Calculated properties

## RuCaSrBaO6 in F-43m
r²SCAN+D3(BJ) results
remark: not the ground state; doubtful: the cell and its end members may not have kept one structure
enthalpy of mixing ΔH_mix from the Fm-3m end members Ba2CaRuO6 and Sr2CaRuO6: 3.586 meV per atom